* orthorhombic Sc3Ni2Si3 (Cmcm): r2SCAN max. phonon frequency 398 cm-1, centroid of the phonon DOS 235 cm-1, Debye temp. (from avg. phonon frequency) 451 K, largest gap in the phonon spectrum 14 cm-1, ZPVE 43.7 meV/atom, specific heat capacity at constant volume c_V (T = 298 K) 0.528 J/(g K)